optB88-vdW predicts that trigonal PtTaHf₂S₈ (#156) has a density of states N(E) averaged over approximately EF ± 0.4 eV of 0.224 states/eV per atom.
rev-vdW-DF2 predicts that MnS6F2 (C2/m) (spins alternating (110) planes) has a largest single-site spin moment (m_max) of 4.457 Bohr magnetons and an energy difference ΔE with respect to the ferromagnetically initialised state of -1.54 meV per Mn atom.